Computed values

Formula & Theory & Shortest C–Ta bond length between adsorbate and surface [Å] & Internal C-O bond length of the adsorbate [Å] & Internal O-H bond length of the adsorbate [Å] \\
\hline
COH_ad on N-term. ε-TaN(10-11) & rev-vdW-DF2 & 2.23 & 1.38 & 0.98 \\